Simulation summary

| formula | symmetry | theory | result |
|---|---|---|---|
| monoclinic Ba2PtAg | P21/m | r2SCAN meta-GGA | formation energy -0.6 eV per atom |
| trigonal KPbDyBr6 | P-31c | r2SCAN+rVV10 | nearest neighbours (Dy–Br) 2.79 Å; nearest neighbours (Pb–Br) 3.02 Å; nearest neighbours (K–Br) 3.24 Å |
| Ra3SrZn2W2O12 | R3m | r2SCAN meta-GGA | electrons per atom (filled shells, Zn 3d) 10; band centre from the valence band top (filled shells, Zn 3d) -4.38 eV; electrons per atom (filled shells, W 5d) 3.1; band centre from the valence band top (filled shells, W 5d) -3.89 eV; electrons per atom (filled shells, O 2p) 5.1; band centre from the valence band top (filled shells, O 2p) -1.95 eV |
| Ag7Zn5Sn | Imm2 | r2SCAN meta-GGA | volume 17 Å³ per atom |